Calculated properties

YAuIn (space group P-62m), (10-10) surface, 19.8 Å film
functional: r2SCAN+SOC
remark: doubtful: it includes the strain energy of another functional's geometry
surface formation energy: 1.39 J m-2

V$_8$Co (space group I4/mmm), (1 1 0) facet, thickness t = 18.5 Å
functional: MACE-MPA-0 (machine-learned potential)
surface formation energy: 2.60 J m-2

TiTa$_2$Nb$_6$ (space group C2/m), (0 0 1) facet, thickness t = 20.1 Å
functional: PBEsol
surface formation energy: 2.76 J m-2

MgSc$_2$Zn (space group P4mm), (1 1 0) facet, thickness t = 8.9 Å
functional: AM05
remark: doubtful: it includes the strain energy of another functional's geometry
surface formation energy: 1.26 J m-2

TiMo (space group Pmmn), (010) surface, 6.7 Å film
functional: PET-OMat-S (machine-learned potential)
surface formation energy: 2.14 J m-2

Ag$_2$TeS$_3$ (space group Cc), (0 1 0) facet, thickness t = 5.7 Å
functional: HSE06
surface formation energy: 0.15 J m-2

Zn$_3$S$_2$Te (space group P3m1), (11-20) facet, thickness t = 7.9 Å
functional: HSE06
surface formation energy: 0.25 J m-2

CdZn$_2$O$_3$ (space group Cc), (0 1 0) facet, thickness t = 15.1 Å
functional: SevenNet-0 (machine-learned potential)
surface formation energy: 0.77 J m-2

Ag4Cu (space group C2/c), (001) surface, 9.2 Å film
functional: vdW-DF
remark: doubtful: it includes the strain energy of another functional's geometry
surface formation energy: 0.82 J m-2

ZrPtIn (space group F-43m), (1 1 0) facet, thickness t = 9.0 Å
functional: SG4
remark: doubtful: it includes the strain energy of another functional's geometry
surface formation energy: 1.55 J m-2

LaRhPdP$_2$ (space group P4/nmm), (1 0 0) facet, thickness t = 8.4 Å
functional: PBEsol
surface formation energy: 1.35 J m-2

Hf$_6$CN$_2$ (space group P-31m), (11-20) facet, thickness t = 8.3 Å
functional: HSE06
remark: doubtful: it includes the strain energy of another functional's geometry
surface formation energy: 2.67 J m-2

ScZrIn (space group P6$_3$/mmc), (10-10) facet, thickness t = 13.0 Å
functional: vdW-DF2
remark: doubtful: it includes the strain energy of another functional's geometry
surface formation energy: 1.08 J m-2

Ta$_2$AlC (space group R3m), (11-20) facet, thickness t = 6.1 Å
functional: PBEsol
surface formation energy: 3.09 J m-2

Sc$_3$Cu (space group Pnma), (0 0 1) facet, thickness t = 9.0 Å
functional: PBEsol
surface formation energy: 1.67 J m-2

V4Pd (space group Fmmm), (100) surface, 7.7 Å film
functional: r2SCAN
surface formation energy: 2.53 J m-2

Cd2ZnS2Te (space group Imm2), (010) surface, 6.3 Å film
functional: HSE06
surface formation energy: 0.37 J m-2

La$_8$Al$_2$Ge (space group C2/m), (1 0 0) facet, thickness t = 8.8 Å
functional: r2SCAN
surface formation energy: 0.96 J m-2

WIr2In (space group P4/mmm), (110) surface, 8.1 Å film
functional: LDA
remark: doubtful: it includes the strain energy of another functional's geometry
surface formation energy: 2.84 J m-2

AgSnSb (space group F-43m), (1 1 0) facet, thickness t = 11.9 Å
functional: SevenNet-0 (machine-learned potential)
surface formation energy: 0.25 J m-2

CrP4 (space group C2/c), (001) surface, 5.3 Å film
functional: PBEsol
surface formation energy: 1.15 J m-2

Sc3Ru2NiSn3 (space group P-62m), (10-10) surface, 6.4 Å film
functional: PET-OMat-S (machine-learned potential)
surface formation energy: 1.41 J m-2

PdNiSn4 (space group P21/c), (010) surface, 3.5 Å film
functional: r2SCAN+rVV10
remark: doubtful: it includes the strain energy of another functional's geometry
surface formation energy: 0.95 J m-2

LaRh$_6$In$_5$ (space group Cmmm), (0 1 0) facet, thickness t = 13.6 Å
functional: HSE06
remark: doubtful: it includes the strain energy of another functional's geometry
surface formation energy: 1.39 J m-2